{"formula": "tetragonal (P42/nmc) Hf0.5Zr0.5O2:Sm with Sm at a cation-site fraction of 18.8% and compensating V_O at an O-site fraction of 4.69%", "case": "no applied stress, one SQS realization with cell contents Hf13Zr13Sm6O61", "xc": "r2SCAN", "remark": "not checked against measurements; the tetragonal cell is distorted, and is tetragonal only on average; nearer to cubic than to tetragonal", "shortest cell edge in the pseudocubic setting [Å]": 5.165, "b_pc (a_pc ≤ b_pc ≤ c_pc) [Å]": 5.175, "pseudocubic long-axis length [Å]": 5.190}
{"formula": "Hf0.5Zr0.5O2 (polar orthorhombic Pca2₁) doped with Ga on 6.25% of the cation sublattice and charge-balanced by vacancies on 1.56% of O sites", "case": "epitaxial constraint: polar phase (111), biaxial strain 0%, orientation of lowest energy for this phase, 1 SQS, Hf15Zr15Ga2O63", "xc": "r²SCAN+rVV10", "remark": "not checked against measurements", "shortest cell edge in the pseudocubic setting [Å]": 5.028, "b_pc (a_pc ≤ b_pc ≤ c_pc) [Å]": 5.054, "pseudocubic long-axis length [Å]": 5.245}
{"formula": "tetragonal (P42/nmc) HfO2:Sm with Sm at a cation-site fraction of 18.8% and compensating V_O at an O-site fraction of 4.69%", "case": "no applied stress, one SQS realization with cell contents Hf26Sm6O61", "xc": "r2SCAN", "remark": "not checked against measurements; the tetragonal cell is distorted, and is tetragonal only on average; nearer to cubic than to tetragonal", "shortest cell edge in the pseudocubic setting [Å]": 5.150, "b_pc (a_pc ≤ b_pc ≤ c_pc) [Å]": 5.161, "pseudocubic long-axis length [Å]": 5.180}
{"formula": "HfO2 (polar orthorhombic Pca2₁) doped with Mg on 3.12% of the cation sublattice and charge-balanced by vacancies on 1.56% of O sites", "case": "epitaxial constraint: polar phase (001), biaxial strain +1%, orientation of lowest energy for this phase, 1 SQS, Hf31MgO63", "xc": "PBEsol", "remark": "not checked against measurements", "shortest cell edge in the pseudocubic setting [Å]": 4.993, "b_pc (a_pc ≤ b_pc ≤ c_pc) [Å]": 5.066, "pseudocubic long-axis length [Å]": 5.273}